| formula | system | theory | remark | infrared intensity (per cell, field normal to the surface) [km/mol] |
|---|---|---|---|---|
| α-cristobalite SiO2(101) slab bearing 4.9 single silanols (≡Si-OH) per square nanometer of surface | band of the O-H stretch of OH bonded to Si (one mode per cell) at the reacting site after the step O-HfCl3* + N2H4 → O-HfCl2(NHNH2)* + HCl (earlier: HfCl4 binds at O-H and loses Cl as HCl), 1.6 nm² cell | GGA-PBEsol | not checked against measurements; the product may have lower forms | 1.7 |